Relaxed structures from a DFT study of the aqueous oxidation of the Cd-Se bond of Cd(OH)(H2O)2-SeH (a cluster model of CdSe) by Br2; 3 further explicit waters, multistep oxidation

They can include metastable forms and fragments. Learned potentials proposed many of the starting structures.

The reactants' complex (2 Br, 1 Cd, 12 H, 6 O and 1 Se atoms, singlet), relaxed in B3LYP-D4 in a continuum of water:
22
pbc="F F F"
O -0.781 -1.514 -0.303
Cd 0.108 -0.056 1.021
O -1.978 0.636 1.869
O 0.075 1.68 -0.602
Se 2.102 0.318 2.587
Br 3.002 -2.818 -2.478
Br 3.032 -0.643 -1.509
O 2.892 1.679 -0.421
O -0.782 -0.066 -2.507
O -3.259 -1.334 0.554
H -0.289 -2.348 -0.3
H -2.599 -0.056 1.51
H -2.019 0.556 2.835
H -0.227 1.201 -1.417
H 1.02 1.894 -0.741
H 1.505 1.538 3.162
H 2.87 1.445 0.536
H 3.697 2.206 -0.552
H -0.813 -0.711 -1.735
H -1.701 0.037 -2.795
H -3.515 -2.1 1.088
H -2.342 -1.547 0.197

The products' complex (2 Br, 1 Cd, 12 H, 6 O and 1 Se atoms, singlet), relaxed in B3LYP-D4 in a continuum of water:
22
pbc="F F F"
O 1.183 1.677 0.015
Cd -2.347 -0.181 -0.906
O -1.686 -0.618 1.258
O 2.613 -0.194 1.449
Se 0.543 -0.72 -3.142
Br -2.958 2.309 -1.12
Br -3.403 -2.278 -1.949
O -0.063 -0.343 -1.436
O 0.697 -1.872 0.557
O -0.867 1.91 1.852
H 1.532 2.435 -0.478
H 0.946 -2.807 0.492
H 0.299 -1.025 -0.793
H -1.374 0.262 1.598
H 3.5 -0.339 1.084
H -0.568 -1.636 -3.477
H 0.757 1.089 -0.649
H -1.558 2.396 1.373
H 1.48 -1.387 0.932
H -0.871 -1.166 1.171
H -0.097 1.925 1.234
H 2.241 0.56 0.934

An intermediate (2 Br, 1 Cd, 12 H, 6 O and 1 Se atoms, singlet), relaxed in B3LYP-D4 in a continuum of water:
22
pbc="F F F"
O -2.141 0.275 1.362
Cd -0.455 1.317 0.568
O -0.611 0.515 -1.611
O 1.156 -0.299 1.058
Se 0.886 3.586 0.406
Br 2.561 2.487 -1.082
Br 4.274 0.914 -2.771
O 1.736 -0.966 -1.58
O -0.778 -1.848 2.213
O -2.92 -0.787 -0.951
H -2.713 0.831 1.911
H 0.165 -0.081 -1.73
H -1.411 -0.067 -1.554
H 0.608 -0.999 1.495
H 1.436 -0.663 0.186
H 1.64 3.326 1.648
H 1.794 -1.878 -1.903
H 2.51 -0.5 -1.967
H -1.387 -1.078 2.02
H -0.725 -1.902 3.179
H -2.75 -0.433 -0.03
H -2.876 -1.751 -0.868

An intermediate (2 Br, 1 Cd, 12 H, 6 O and 1 Se atoms, singlet), relaxed in B3LYP-D4 in a continuum of water:
22
pbc="F F F"
O 1.498 0.924 -0.861
Cd 0.103 -0.454 0.124
O 0.136 -1.994 -1.598
O -1.602 1.141 0.261
Se 1.136 -0.304 2.743
Br -2.578 0.22 3.365
Br 1.143 -2.571 3.447
O 1.803 -0.496 -3.056
O -1.593 -1.876 0.964
O 0.156 3.122 -0.257
H 2.33 0.915 -0.365
H 0.754 -1.585 -2.267
H 0.538 -2.838 -1.337
H -1.957 1.124 1.176
H -1.122 2.003 0.146
H -0.294 -0.047 3.192
H 1.393 -0.035 -3.804
H 1.741 0.14 -2.275
H -2.289 -1.987 0.296
H -2.028 -1.4 1.71
H -0.01 3.643 -1.057
H 0.744 2.357 -0.547

An intermediate (2 Br, 1 Cd, 12 H, 6 O and 1 Se atoms, singlet), relaxed in B3LYP-D4 in a continuum of water:
22
pbc="F F F"
O -1.385 1.277 -0.307
Cd 0.461 0.229 -1.171
O -0.596 -1.799 -1.208
O 2.091 0.025 0.176
Se 0.473 1.283 -3.652
Br 1.323 -1.018 -4.581
Br -0.628 3.551 -2.752
O -0.852 -2.38 1.373
O 0.828 -0.488 2.363
O -1.033 1.478 2.327
H -1.454 2.155 -0.723
H -0.071 -2.481 -1.656
H -0.691 -2.103 -0.257
H 2.601 0.849 0.188
H 1.407 -0.267 1.55
H -0.898 0.829 -3.937
H -0.559 -3.269 1.625
H -0.216 -1.758 1.811
H -0.319 0.8 2.449
H 1.431 -0.666 3.1
H -1.276 1.433 0.677
H -0.637 2.318 2.604

An intermediate (2 Br, 1 Cd, 12 H, 6 O and 1 Se atoms, singlet), relaxed in B3LYP-D4 in a continuum of water:
22
pbc="F F F"
O -2.014 0.921 -0.22
Cd -0.111 0.195 -1.332
O -0.706 -1.959 -0.572
O 1.657 0.142 -0.101
Se 0.099 2.871 -2.626
Br -0.578 0.172 -3.942
Br 0.377 4.85 -1.224
O -1.617 -0.82 1.789
O 0.791 0.206 2.384
O 1.934 -2.484 0.007
H -1.927 1.848 0.054
H 0.183 -2.342 -0.365
H -1.109 -1.765 0.305
H 2.32 0.786 -0.387
H 1.182 0.214 1.454
H -1.368 3.007 -2.636
H -2.157 -1.064 2.555
H -0.746 -0.484 2.14
H 1.994 -1.486 -0.064
H 1.377 -0.365 2.903
H -2.03 0.385 0.616
H 2.446 -2.828 -0.739

An intermediate (2 Br, 1 Cd, 12 H, 6 O and 1 Se atoms, singlet), relaxed in B3LYP-D4 in a continuum of water:
22
pbc="F F F"
O 1.224 0.174 -1.557
Cd -0.101 -0.1 0.149
O 0.357 1.994 1.272
O -1.873 1.081 -0.903
Se 1.794 -1.262 2.031
Br 0.098 -3.273 2.571
Br 3.532 0.577 1.343
O -0.921 -2.257 -0.531
O -0.175 1.976 -2.79
O -1.745 -0.459 1.83
H 2.091 0.444 -1.219
H 1.324 2.036 1.393
H 0.149 2.739 0.684
H -1.419 1.46 -1.704
H -2.554 0.48 -1.243
H 2.413 -2.151 1.035
H -0.395 -2.578 -1.282
H -0.726 -2.881 0.195
H 0.462 1.296 -2.379
H -0.301 1.697 -3.709
H -1.73 0.265 2.478
H -1.505 -1.257 2.337

An intermediate (2 Br, 1 Cd, 12 H, 6 O and 1 Se atoms, singlet), relaxed in B3LYP-D4 in a continuum of water:
22
pbc="F F F"
O 2.031 -0.318 -0.778
Cd -0.067 -0.01 -0.287
O -0.929 -0.049 -2.515
O -2.333 0.386 0.283
Se 0.251 0.246 2.633
Br -2.847 -2.079 2.471
Br 1.835 -1.492 2.966
O 2.787 2.129 -0.328
O -0.727 -2.306 -0.069
O 0.112 2.36 -0.535
H 2.406 -0.979 -0.178
H 2.605 1.144 -0.508
H -1.261 -0.935 -2.736
H -2.91 0.29 -0.492
H -2.635 -0.304 0.918
H -0.94 -0.662 2.788
H -0.232 0.124 -3.168
H 3.324 2.438 -1.072
H -1.33 -2.399 0.705
H 0.032 -2.878 0.128
H -0.27 2.814 0.231
H 1.097 2.479 -0.456

An intermediate (2 Br, 1 Cd, 12 H, 6 O and 1 Se atoms, singlet), relaxed in B3LYP-D4 in a continuum of water:
22
pbc="F F F"
O -0.738 -0.801 -0.768
Cd 0.948 0.253 0.137
O -0.604 1.71 1.236
O 1.094 1.975 -1.417
Se 2.088 -0.529 2.466
Br -2.855 -2.258 3.647
Br -0.108 -1.452 3.172
O -2.628 -0.062 0.932
O -0.843 0.791 -2.86
O 2.779 -0.65 -1.132
H -0.531 -1.734 -0.923
H -0.373 1.914 2.155
H -1.43 1.155 1.277
H 0.402 1.686 -2.076
H 1.937 1.957 -1.896
H 2.586 -1.796 1.894
H -2.708 -0.693 1.673
H -1.978 -0.476 0.288
H -0.898 0.112 -2.115
H -1.7 1.242 -2.866
H 3.049 -1.512 -0.776
H 2.51 -0.83 -2.048

An intermediate (2 Br, 1 Cd, 12 H, 6 O and 1 Se atoms, singlet), relaxed in B3LYP-D4 in a continuum of water:
22
pbc="F F F"
O 1.132 -2.389 0.994
Cd 0.584 -0.258 0.058
O -0.045 1.527 -1.035
O 0.81 -1.589 -1.963
Se 0.701 0.719 2.717
Br -1.428 1.908 2.469
Br -4.026 3.149 1.666
O 2.98 -0.007 -0.194
O -1.655 -1.105 0.159
O -2.644 1.182 -0.855
H -2.997 1.778 -0.166
H 0.047 -2.183 -2.051
H 0.258 1.441 -1.95
H 0.756 -1.007 -2.739
H 1.868 -2.306 1.623
H 1.53 1.881 2.342
H 3.275 -0.463 -1
H 3.203 0.926 -0.343
H -2.187 -0.32 -0.147
H 1.457 -2.996 0.309
H -1.959 -1.3 1.059
H -1.662 1.413 -0.953

The products' complex (2 Br, 1 Cd, 12 H, 6 O and 1 Se atoms, singlet), relaxed in B3LYP-D4 in a continuum of water:
22
pbc="F F F"
O 1.332 -3.155 0.54
Cd -1.015 0.614 -0.779
O -0.583 0.298 1.554
O -3.203 1.109 0.151
Se 2.192 -0.383 -2.402
Br -1.584 1.78 -3.104
Br -1.355 -2.036 -1.151
O 1.389 0.529 -1.014
O 1.966 -0.65 1.308
O -0.465 2.891 0.017
H 0.515 -2.911 0.053
H 1.845 -1.618 1.117
H 1.724 0.132 -0.164
H -0.615 1.158 2
H -3.863 1.242 -0.548
H 1.178 -1.461 -2.462
H 1.028 -3.732 1.258
H -0.554 3.472 -0.756
H 2.773 -0.56 1.836
H 0.353 -0.005 1.636
H 0.481 2.923 0.237
H -3.541 0.363 0.673

An intermediate (2 Br, 1 Cd, 12 H, 6 O and 1 Se atoms, singlet), relaxed in B3LYP-D4 in a continuum of water:
22
pbc="F F F"
O 0.426 -1.689 -0.777
Cd -0.285 -0.126 0.734
O 1.853 0.043 1.721
O -1.394 -0.716 2.492
Se -2.845 0.077 -0.642
Br -1.941 1.085 -2.777
Br 3.584 1.752 -0.521
O -3.635 -0.469 1.421
O 0.299 1.883 -0.254
O 2.013 -0.409 -2.493
H 0.943 -2.387 -0.345
H 2.235 -0.828 1.916
H 2.49 0.477 1.105
H -1.252 -0.066 3.196
H 2.654 -0.967 -2.961
H -3.145 1.431 -0.156
H -4.03 -1.352 1.329
H -2.731 -0.598 1.962
H -0.117 1.955 -1.133
H 1.273 1.941 -0.415
H 2.56 0.221 -1.97
H 1.047 -1.257 -1.431

A reactant or product on its own (1 Br, 1 H and 1 Se atoms, singlet), relaxed in B3LYP-D4 in a continuum of water:
3
pbc="F F F"
Se -0.045 -0.897 -0.115
Br -0.93 1.24 -0.684
H 0.974 -0.344 0.799
